Q: What does PBEsol give for a neutral Teᵢ center in ordered In₀.₇₅Ga₀.₂₅Te (Pmmm) (32-atom cell)?
A: The DOS within ~0.4 eV of EF is 0.408 states/eV per atom.

Q: What does HSE03+SOC give for Zn₃S₂Te(10-10) surface (P6₃mc) (6.8 Å film)?
A: The calculated electronic band gap is 1.33 eV.

Q: What does r²SCAN+rVV10 give for Sn₅NiY₃ (P-62m)?
A: The DOS within ~0.2 eV of EF is 0.550 states/eV per atom.

Task: estimate the HSE06 result for BiAg₅Te₆(010) surface (C2/m) (18.6 Å film).
Answer: calculated electronic band gap 0.00 eV

Task: estimate the PBEsol result for a neutral Sr vacancy in SrCu3O4 (Cmmm) (32-atom cell, from the pure elements) (remark: doubtful).
Answer: E_form 6.26 eV

Q: What does r2SCAN give for a Rh_Al center (site 2 of 2) in D022 vanadium trialuminide (I4/mmm) (1 in 27)?
A: The DOS within ~0.4 eV of EF is 0.459 states/eV per atom.

Task: estimate the r²SCAN+rVV10 result for a P_O center in PbCdO₃ (R-3) (1 in 18).
Answer: net spin magnetic moment per cell 1.04 μ_B and largest on-site spin moment 0.553 μ_B

Q: What does r²SCAN+SOC give for a neutral Te-on-Se antisite (next to 2 Mo and 1 Nb) in a sheet of NbMo2Se4Te2 (27-atom cell)?
A: The DOS within ~0.4 eV of EF is 0.481 states/eV per atom.

Q: What does LDA give for a (010) slab of yttrium disulfide (YS₂) (C2/m) (6.4 Å film)?
A: The conduction band minimum below the vacuum level is 3.37 eV.

Q: What does PBEsol give for TiSiGe (Fdd2)?
A: The heat of formation is -0.57 eV/atom.

Q: What does r2SCAN give for RhFeTi₄(110) surface (P4/mmm) (8.5 Å film)?
A: The DOS within ~0.2 eV of EF is 0.992 states/eV per atom.

Task: estimate the HSE06 result for a neutral V_Pb center (site 3 of 4) in Pb₇SeTe₆ (I4/mmm) (28-atom cell).
Answer: calculated widest DOS gap near the Fermi level EF 0.796 eV and calculated energy of the lowest unoccupied state relative to the highest occupied state 0.796 eV

Task: estimate the PBEsol result for a neutral V_Cl center in Cu₂BeCl₄ (I-42m) (35-atom cell).
Answer: net spin magnetic moment per cell 0.998 μ_B and largest on-site spin moment 0.127 μ_B

Q: What does rVV10 give for a neutral V_Mo center (site 4 of 4) in ordered MoS₀.₂₅Te₁.₇₅ (P1) (24-atom cell, from the pure elements)?
A: The E_form is 2.56 eV.

Q: What does r²SCAN+rVV10 give for vanadium replacing chromium in ScAgH₄Cr₂O₁₀ (P-1) (1 in 6)?
A: The calculated widest DOS gap near the Fermi level EF is 1.411 eV and the calculated energy of the lowest unoccupied state relative to the highest occupied state is 0.101 eV.

Q: What does PBEsol give for a neutral Si_Hf center (site 3 of 4) in HfSiC₂ (P3m1) (48-atom cell, from the pure elements)?
A: The E_form is 0.50 eV.

Q: What does HSE06 give for a Mn_Nb center (site 1 of 3) in MoNb₅ (P4/mmm) (1 in 20) (remark: doubtful: it includes the strain energy of another functional's geometry)?
A: The energy of substitution is 1.60 eV.

Q: What does r²SCAN+D3(BJ) give for MoTiS₄ (P-6m2) (remark: doubtful: the average over energy may be far from the value at the Fermi level itself, and can even change the other way)?
A: The DOS within ~0.4 eV of EF is 0.270 states/eV per atom.

Task: estimate the r2SCAN result for a Se_Zn center in cubic spinel zinc gallium oxide (1 in 4).
Answer: energy of substitution 5.59 eV

Q: What does PBEsol give for LaMo6Se8 (R-3)?
A: The DOS within ~0.4 eV of EF is 0.340 states/eV per atom.

Q: What does r2SCAN give for Pd₅V(010) surface (Cmmm) (17.1 Å film)?
A: The surface energy γ is 1.50 J m⁻².

Q: What does MACE-MPA-0 (machine-learned potential) give for ordered InP₀.₄As₀.₄Sb₀.₂ (Cm)?
A: The lowest q = 0 optical phonon frequency ν_opt (minus sign if imaginary) is 46.12 cm^-1.

Task: estimate the rVV10 result for a 2D slab of LuHCl (R-3m) (3 layers).
Answer: cleavage energy Ecl 0.32 J m⁻²

Task: estimate the rVV10 result for a neutral P-on-Se antisite (6-fold site) in Zr5P2Se4 (C2/m) (33-atom cell, from the pure elements).
Answer: E_form -0.12 eV

Q: What does PBEsol give for ZnBa₂Si₂O₇ (C2/c)?
A: The calculated widest DOS gap near the Fermi level EF is 4.146 eV and the calculated energy of the lowest unoccupied state relative to the highest occupied state is 4.146 eV.

Q: What does r²SCAN+rVV10 give for Mn substituting for Cu (5-fold site) in Sr2MgCu3As4 (C222) (1 in 9)?
A: The DOS within ~0.4 eV of EF is 0.144 states/eV per atom, the net spin magnetic moment per cell is 4.305 μ_B and the largest on-site spin moment is 3.836 μ_B.

Q: What does r²SCAN+rVV10 give for HgPbBaO₂Br₂(010) surface (Cm) (10.3 Å film)?
A: The IP is 5.43 eV.

Task: estimate the r²SCAN+SOC result for a neutral V_Bi center (site 1 of 2) in Y₅SbBi₄ (Immm) (30-atom cell, from the pure elements) (remark: doubtful: it includes the strain energy of another functional's geometry).
Answer: E_form 3.26 eV

Task: estimate the optB88-vdW result for the (110) surface of NaLiZnSe2 (C2/m) (15.2 Å film).
Answer: conduction band minimum below the vacuum level 3.54 eV

Task: estimate the HSE06+D3(BJ) result for V₃NbTe₈ (R-3m).
Answer: magnetic moment 0.38 μ_B/atom

Task: estimate the PET-OMat-S (machine-learned potential) result for ordered Mg₀.₂₅Cd₀.₇₅Te (Pm-3m).
Answer: heat of formation -0.41 eV/atom

Task: estimate the PBEsol result for Cu₄Y₃Si₂ (C2/m) (remark: without LO-TO splitting).
Answer: highest Γ-point phonon frequency 343 cm^-1